lead chromium fluoride (Pb2CrF6) (space group P-1)
functional: r2SCAN+U
DOS effective mass md* of the conduction band: 2.4 m_0
electron effective density of states (Nc) at room temperature: 9.2e+19 cm⁻³
energy offset of the next same-spin conduction band: 0.22 eV
hole DOS effective mass: 21 m_0
effective density of states in the valence band at room temperature: 2.4e+21 cm⁻³
spacing between the uppermost valence band and the next one of like spin: 0.52 eV

Cs4P2Se6·4H2O (space group Pnnm)
functional: r²SCAN
DOS effective mass md* of the conduction band: 1.2 m_0
electron effective density of states (Nc) at room temperature: 3.4e+19 cm⁻³
energy of the next conduction band above the lowest one: 0.00 eV
effective mass (holes): 1.8 m_0
hole DOS effective mass: 2.3 m_0
effective density of states in the valence band at room temperature: 8.6e+19 cm⁻³

RbAg2PSeS3 (space group Cm)
functional: r²SCAN
DOS effective mass md* of the conduction band: 0.25 m_0
electron effective density of states (Nc) at room temperature: 3e+18 cm⁻³
energy of the next conduction band above the lowest one: 1.79 eV
effective mass (holes): 0.63 m_0
hole DOS effective mass: 0.61 m_0
effective density of states in the valence band at room temperature: 1.2e+19 cm⁻³

CsAgBi2O4 (space group C2/m)
functional: r2SCAN+rVV10
DOS effective mass md* of the conduction band: 1.2 m_0
electron effective density of states (Nc) at room temperature: 3.3e+19 cm⁻³
energy of the next conduction band above the lowest one: 0.35 eV
effective mass (holes): 1.8 m_0
hole DOS effective mass: 2.7 m_0
effective density of states in the valence band at room temperature: 1.1e+20 cm⁻³

Ba2InTe4 (space group P-1)
functional: r2SCAN+rVV10
DOS effective mass md* of the conduction band: 2.4 m_0
electron effective density of states (Nc) at room temperature: 9.6e+19 cm⁻³
energy of the next conduction band above the lowest one: 0.00 eV
effective mass (holes): 2.0 m_0
hole DOS effective mass: 3.2 m_0
effective density of states in the valence band at room temperature: 1.5e+20 cm⁻³

manganese(III) carbonate (Mn2(CO3)3) (space group P1)
functional: r2SCAN+U
DOS effective mass md* of the conduction band: 3.3 m_0
electron effective density of states (Nc) at room temperature: 1.5e+20 cm⁻³
energy offset of the next same-spin conduction band: 0.25 eV
effective mass (holes): 32 m_0
hole DOS effective mass: 12 m_0
effective density of states in the valence band at room temperature: 9.9e+20 cm⁻³

ordered Cs0.5Rb1.5KAs (space group P3m1)
functional: r2SCAN+rVV10
DOS effective mass md* of the conduction band: 0.17 m_0
electron effective density of states (Nc) at room temperature: 1.7e+18 cm⁻³
energy of the next conduction band above the lowest one: 1.97 eV
effective mass (holes): 2.6 m_0
hole DOS effective mass: 5.3 m_0
effective density of states in the valence band at room temperature: 3e+20 cm⁻³

CsRb2NpF8 (space group I-4m2)
functional: r²SCAN
DOS effective mass md* of the conduction band: 16 m_0
electron effective density of states (Nc) at room temperature: 1.5e+21 cm⁻³
energy offset of the next same-spin conduction band: 0.35 eV
spin splitting between the conduction band edges: 1.33 eV
hole DOS effective mass: 27 m_0
effective density of states in the valence band at room temperature: 3.6e+21 cm⁻³

Tl2Pu2HfSe6 (space group C2/m)
functional: r2SCAN+rVV10
DOS effective mass md* of the conduction band: 5.2 m_0
electron effective density of states (Nc) at room temperature: 3e+20 cm⁻³
energy offset of the next same-spin conduction band: 0.00 eV
spin splitting between the conduction band edges: 0.71 eV
effective mass (holes): 0.66 m_0
hole DOS effective mass: 0.82 m_0

thallium gold uranium sulfide (TlAuUS3) (space group Cmcm)
functional: r2SCAN+rVV10
DOS effective mass md* of the conduction band: 4.6 m_0
electron effective density of states (Nc) at room temperature: 2.5e+20 cm⁻³
energy offset of the next same-spin conduction band: 0.01 eV
effective mass (holes): 6.0 m_0
hole DOS effective mass: 6.0 m_0
effective density of states in the valence band at room temperature: 3.7e+20 cm⁻³

C8H7ClN2 (space group C2/c)
functional: r2SCAN+rVV10
DOS effective mass md* of the conduction band: 6.1 m_0
electron effective density of states (Nc) at room temperature: 3.8e+20 cm⁻³
energy of the next conduction band above the lowest one: 0.00 eV
effective mass (holes): 4.9 m_0
hole DOS effective mass: 5.8 m_0
effective density of states in the valence band at room temperature: 3.5e+20 cm⁻³

Pr3Si2S8Br (space group C2/c)
functional: r²SCAN
DOS effective mass md* of the conduction band: 2.4 m_0
electron effective density of states (Nc) at room temperature: 9.4e+19 cm⁻³
energy of the next conduction band above the lowest one: 0.00 eV
effective mass (holes): 2.2 m_0
hole DOS effective mass: 3.5 m_0
effective density of states in the valence band at room temperature: 1.6e+20 cm⁻³